Calculated properties

A surface In atom (bonded to 3 P, and to F of the adsorbate; 0.3 Å below the adsorbate-free surface's top heavy atom) beside the adsorbed product of the step WF6 → WF5* + F* on clean InP(110) (at a coverage of 0.68/nm²) was studied in PBEsol ΔSCF on r²SCAN+rVV10 geometries (remark: its lab check passed, but had no case like this; its calibration, in a metal, may not carry over; the product may have lower forms), where its BE(In 3d5/2) relative to E_vac of the surface prior to adsorption (single-line experimental calibration) equals 449.04 eV.
interstitial H near the interface of amorphous Y2O3 on amorphous SiO2 (3.8 Å into the amorphous Y2O3 from interface 1, bonded to 1 O at charge +2, bonded to 3 Y at charge -1) was studied in HISS (remark: one site in one model; shallow levels aren't counted; includes a wider rearrangement of the stack; a charge may be bound only by the small cell; its depth differs with its charge), where its q(E_F = E_VBM), a-Y2O3 equals 2 e and its defect charge state with the Fermi level at the conduction band edge of amorphous Y2O3 equals -1 e.
Within hybrid DFT (HSE06), an O vacancy near the interface of SiO2 on Si(110) (4.3 Å into the amorphous SiO2 from interface 1, at a site bonded to 2 Si, Fermi level at the VBM of Si, against O2 molecules) (remark: one site in one model; not checked against measurements) is found to have a formation energy of the +2 charge state of 8.08 eV, a formation energy of the +1 charge state of 7.80 eV and a formation energy of the 0 charge state of 5.43 eV.
Within rev-vdW-DF2, the band of the symmetric N-H stretch of NH2 bonded to Hf (the higher in wavenumber of 2 such; one mode per cell) at the reacting site before the step N-HfCl(NH2)2* + NH3 → N-Hf(NH2)3* + HCl (earlier: HfCl4 binds at N-H and loses Cl as HCl, then NH3 replaces the grafted group's Cl with NH2, releasing HCl (twice)) on β-Si3N4(0001) (NH2: 6.0 nm⁻², NH: 6.0 nm⁻²) (1.5 nm² surface cell) (remark: such values missed their lab check in r2SCAN+rVV10) is found to have a harmonic frequency ω of 3387 cm^-1.
Within ωB97M-V//ωB97X-D3(BJ), gaseous Mn(CF3)(CO)4⁺ (cation of: tetracarbonyl(trifluoromethyl)manganese) (remark: a ground state's spin is unsure) is found to have a spin multiplicity of the ground state of 2.
Within r²SCAN molecular dynamics, one impact of a neutral 25 eV He atom on initially bare Si(100), with buckled dimers (p(2×2)), after adding 13.5 F per nm² (incident along the normal, on a line that passes 0.72 Å from F 1.0 Å above the top and 1.81 Å from Si 0.2 Å below the top, slab at 0 K, depths below the host's highest atom, negative above it) (remark: one trajectory, not a mean) is found to have a depth z of the projectile 77.1 fs into the simulation of -3.98 Å.
Within DFT (r2SCAN), diffusion of the pair of substitutional B and a vacancy on Si sites along the (211) twin boundary in C11b MoSi2 (remark: not checked against measurements; may depend on the cell's width) is found to have a migration energy along [1-20] of 1.52 eV, a migration energy along [21-5] of 1.52 eV and a lowest-direction migration energy relative to bulk of 0.90 eV.
Within r²SCAN on HSE06 geometries, Sn at the Si position adjacent to Zr at the Si position in low quartz (silicon dioxide) (charge +1, spin 1/2, about C1 symmetry, nucleus: Sn with 4 O at 1.90 to 2.01 Å, part of the defect, 2.01 Å from the atom with the most spin) is found to have a N↑ − N↓ in the atom's Voronoi cell of -0.009 electrons.
Within r²SCAN+rVV10//rev-vdW-DF2, Mo((CH3)3CN)2Cl2* -> Mo(CH3C(CH2)(CH3)N)((CH3)3CN)Cl2* + H* on Mo(110) with 6.8×10¹⁴ Cl cm⁻² preadsorbed (supercell area of 1.75 nm²) (remark: the same calculation in rev-vdW-DF2 missed its lab check on clean surfaces' barriers; a ligand has nearly left the adsorbed molecule) is found to have an activation energy (E_a) relative to the adsorbed reactant state of 0.84 eV.
the gas-phase ligand exchange WOF4 + SiH2I2 → WOF3I + SiH2FI was studied in PW6B95-D3(BJ)//ωB97X-D3(BJ) (remark: not checked against measurements), where its enthalpy of reaction at 298 K equals -19.1 kJ/mol.
Within r²SCAN with semicore states, an In atom (bonded to 6 O at 2.07 to 2.48 Å) in In-Ga-Zn oxide (amorphous, 4:1:1 metal atomic ratio) (quenched, defect-free, sample ID 7) (remark: such values missed their lab check, which had only other elements; a learned potential made the glass) is found to have a nuclear quadrupole interaction constant C_Q(¹¹⁵In) of -272 MHz.
Within PBEsol with a finer k-mesh on r²SCAN+rVV10 geometries, a short-circuited Pt(001)/PbZr0.5Ti0.5O3(001)/Pt(001) capacitor with a tetragonal P4mm film (16 cation planes thick, ending in (Zr,Ti)O2 below and PbO above, ordered alloy, fcc Pt strained to fit the film, abrupt single-domain model, polarized away from the top interface) (remark: the same calculation in HSE06 missed its lab check) is found to have a φ_Bn at the interface where P points from the electrode into the film of 1.71 eV, a φ_Bn at the interface where P points from the film into the electrode of 0.71 eV, a depth of the valence-band maximum below the electrode Fermi level (P away from the interface) of 0.70 eV and a hole Schottky barrier height with polarization pointing toward the interface of 1.70 eV.
aqueous acid attack by H3O⁺ on cluster-modeled AlAs (Al(OH)2(H2O)-AsH2) with hydrolytic Al-As bond rupture (explicit solvation by 3 extra waters, 1 molar etchant, hydrolytic mechanism) was studied in ωB97M-V/C-PCM//B3LYP-D4 (remark: this method missed its lab check; the metal has fewer neighbors than in many solids, so may react far more easily than its film; the metal may hold too few waters; ωB97M-V's barriers on metals are below measured ones), where its maximum Gibbs energy rise from the reactants or any minimum to a later transition state at 25 °C equals 51.0 kJ/mol and its log10 of the reaction rate per bond in 1/s from the Eyring equation at 25 °C with 1 M etchant equals 3.9.
Within DFT (LDA), Mg/Mo co-substituted Pca2₁ HfO2 (Mg on 6.25% of cation sites, Mo on 6.25% of cation sites) (zero stress, single Hf28Mg2Mo2O64 SQS, single domain, axis 1 ∥ long axis, axis 3 ∥ P (fluorite reference)) (remark: not checked against measurements) is found to have a 33 component of the piezoelectric stress tensor e of -1.53 C/m², a 31 component of the piezoelectric stress tensor e of -1.71 C/m², a 32 component of the piezoelectric stress tensor e of -1.41 C/m², a 15 component of the piezoelectric stress tensor e of -0.23 C/m² and a 24 component of the piezoelectric stress tensor e of 0.75 C/m².
Within DFT (r2SCAN), a Zn atom (with a share of the trapped electrons; neighbours O at 1.98, 2.04 and 2.23 Å; nearest metal Zn at 2.34 Å; 4.12 Å from the defect) at interstitial H (charge -1; as a hydroxyl; nearest metals Zn at 2.2 Å, Zn at 2.4 Å, Zn at 2.4 Å, Zn at 2.4 Å and Zn at 2.7 Å) in amorphous Ga-Zn-O with Ga:Zn = 1:2 (remark: such values missed their lab check; a learned potential made the glass; metals trap two of the electrons, and in HSE06 such forms are almost never as stable as charge +1; includes a lasting rearrangement of the glass) is found to have a QCC C_Q for Zn-67 of 22.3 MHz and an EFG tensor asymmetry of 0.84.
Within B2GP-PLYP-D3(BJ)//ωB97X-D3(BJ), gaseous LaEt2(NH2) (name: amidodiethyllanthanum) (remark: not checked against measurements) is found to have a vertical ionization energy of 7.46 eV, an AIE of 6.47 eV, an adiabatic electron affinity (EA_a) of 0.30 eV and a vertical detachment energy (VDE) of the anion of 0.57 eV.
Within r²SCAN with a full core hole, an O atom (of a hydroxyl; neighbours Zn at 1.97 Å (which has 4 O), Zn at 2.08 Å (5 O), Zn at 2.21 Å (5 O); H at 0.976 Å; 0.98 Å from the defect) at interstitial H (charge +1; as a hydroxyl; nearest metals Zn at 2.4 Å, Zn at 2.5 Å, Zn at 2.5 Å, Zn at 2.7 Å and In at 3.2 Å) in In-Ga-Zn oxide (amorphous, 1:1:4 metal atomic ratio) (1 eV broadening, energies calibrated against the measured ZnO peak) (remark: not checked against measurements; a learned potential made the glass) is found to have a maximum cross-section σ_max of the 1st of 2 O K-edge absorption peaks of 1.56 Mb and a peak absorption cross section at the oxygen K edge (2nd peak out of 2) of 0.91 Mb.
Within ωB97X-D3(BJ), the gas-phase protolysis TiH2CpCl + H2 → TiH3Cp + HCl is found to have a reaction entropy change ΔS at 298 K and a pressure of 1 bar of 33.2 J/(mol K) and a zero-point energy correction to the reaction enthalpy of 1.0 kJ/mol.
Within r²SCAN + harmonic transition-state theory, a regular C-C bond near the interface of SiO2 on the polar faces of 4H-SiC (model 4) (1.1 Å into the 4H-SiC from interface 1, the Si face, (0001), of 4H-SiC against SiO2, total charge 0, reaction: C-C + H2S → C-SH + H-C) (remark: one path at one site in one model; an end point may not be fully relaxed; more than one step, with one saddle converged; only H's modes are counted; no tunnelling; not checked against measurements) is found to have a H/D KIE for the forward step at 125 °C of 2.2 and a H/D KIE for the forward step at 400 °C of 1.8.
A C atom (in C4F6; bonded to F and 2 C; one of 2 alike) of reacted hexafluorobutadiene (rearranged) on clean (101) face of TiO2 in the anatase structure (at a coverage of 0.86/nm²) was studied in HSE06 ΔSCF on r²SCAN+rVV10 geometries (remark: its lab check passed, but had no case like this; other products may be lower), where its BE(C 1s) relative to E_vac of the surface prior to adsorption (single-line experimental calibration) equals 294.38 eV.
a single Cl atom inserted into amorphous Ru72B28 (in one cell, at the most stable site, with nearby atoms Ru 2.32, Ru 2.40, Ru 2.41, Ru 2.49, Ru 2.91, Ru 2.92, Ru 2.93 Å away) was studied in DFT (r2SCAN) (remark: a most stable site has a host atom moved to another place, and a lower one may have been missed; a learned potential made the glass), where its frequency of the lowest of three localized Cl vibrations with the host held fixed equals 173 cm^-1, its Cl vibrational frequency (host atoms fixed, middle of three modes) equals 216 cm^-1 and its vibration frequency of the stiffest of the three chlorine modes in a static host equals 289 cm^-1.
Within PBEsol on HSE06+D3(BJ) geometries, an O vacancy (charge 0; 6.4 Å into the amorphous HfO2 from the interface; nearest its centre are Hf at 2.0 Å, Hf at 2.0 Å and Hf at 2.0 Å) in a stack of amorphous HfO2/monolayer WSe2 stack (remark: atoms' shifts narrowly missed their lab check; one small model of the interface) is found to have a defect-induced ΔE_B(Hf 4f) (initial state, one atom 2.0 Å from the defect center, lower of 2 distinct values there) of -0.17 eV, a change in Hf 4f binding energy on introducing the defect (initial-state model, 2-atom average for the higher-valued of 2 kinds of site 2.0 Å from the defect centre) of 0.01 eV, an initial-state ΔBE(O 1s) due to the defect (avg. of 2 atoms, lower ΔBE of 2 site types 2.6 Å from defect center) of 0.09 eV, an initial-state contribution to the defect-induced O 1s binding-energy shift ΔE_B of an individual atom 2.6 Å from the defect center (algebraically higher of 2 distinct shifts at that distance) of 0.18 eV, a defect-induced O 1s core-level binding-energy shift without final-state effects, for an individual atom 2.7 Å from the defect centre of 0.08 eV and a defect-induced ΔE_B(O 1s) (initial state, one atom 2.8 Å from the defect center, lower of 2 distinct values there) of -0.01 eV.
TS3 for Si–N cleavage in Si(NH2)(OH)2-NHSiH3 (Si3N4 cluster model) by H2PO4⁻ in water (3 further explicit waters, etchant at 1 mol/L, associative path; at this point: Si-N breaks) was studied in ωB97M-V/SMD//B3LYP-D4, where its Si-N Wiberg bond order (bond to the leaving group) equals 0.17, its partial charge on the central Si from IAO population analysis equals 1.89 e and its q_IAO(leaving N) equals -1.00 e.
Within DFT (r2SCAN), an extra Cl atom in amorphous Ta4N5 (mean over cells, at the most stable site) (remark: a most stable site has a host atom moved to another place, and a lower one may have been missed; a learned potential made the glass) is found to have a CN of Cl of 5.